First-principles data

Calculations on W at the (11-21)[1-100] symmetric tilt boundary in hexagonal close-packed Ru (with 1.19 solute atoms per square nanometre) with RPBE (remark: the same calculation in r2SCAN missed its lab check) yield a segregation energy from its most stable site in bulk Ru (negative if bound) (most stable site) of -0.15 eV.